First-principles data

With HSE, we obtain for PdCuNa₄F₈ in P1̄, #2 (biaxial ε∥ = -0.8%, (100) plane) a computed band gap Eg of 3.53 eV.
Calculations on Ti₃C₂Ge in P6₃/mmc, #194 (-1% [11̄00] uniaxial strain) with PET-OMAD-S (machine-learned potential) yield an average volume per atom of 11.9 Å³ per atom.